Simulation summary

LAK run on KGaOS [Pmm2] (remark: doubtful: it includes the strain energy of another functional's geometry) finished: formation energy from the elements = -1.5 eV per atom
DFT-HSE06 run on tetragonal germanium phosphide (remark: doubtful: it includes the strain energy of another functional's geometry) finished: formation energy from the elements = 0.1 eV per atom; vs experiment: GeP (C2/m): formation enthalpy = -21 kJ/mol (298.15 K)
DFT-r2SCAN run on MnFePtNi3 [Pmmm], 1 + 1 superlattice (remark: doubtful: it includes the strain energy of another functional's geometry) finished: formation energy from the elements = -0.1 eV per atom
DFT-r2SCAN run on ruthenium ditelluride [Pa-3] finished: formation energy from the elements = -0.4 eV per atom; vs experiment: formation enthalpy = -179 kJ/mol (pyrite type, 298 K)
DFT-PBEsol run on BaSrNi2Zn2Si2Ge2 [P2], 2 + 2 superlattice finished: formation energy from the elements = -0.4 eV per atom
TM run on RuBC [Pmm2], 1 + 1 superlattice finished: formation energy from the elements = 0.3 eV per atom
DFT (LDA) run on LiIr2Si [Fm-3m] finished: formation energy from the elements = -0.7 eV per atom
PET-OMat-S (machine-learned potential) run on Fe2Pt3Ni [P4/mmm] finished: formation energy from the elements = -0.2 eV per atom
DFT-PBEsol run on Hf3Zr3GeBi2 [P3], 2 + 2 superlattice finished: formation energy from the elements = -0.4 eV per atom
DFT-HSE06 run on Ta2Te2Se3S3 [C2], 2 + 2 superlattice finished: formation energy from the elements = -0.5 eV per atom
PET-OMAD-S (machine-learned potential) run on MgAu2Ga [P6_3/mmc] finished: formation energy from the elements = -0.4 eV per atom
SCAN+rVV10 run on SrCeN2 [R-3m] (remark: doubtful: it includes the strain energy of another functional's geometry) finished: formation energy from the elements = -1.5 eV per atom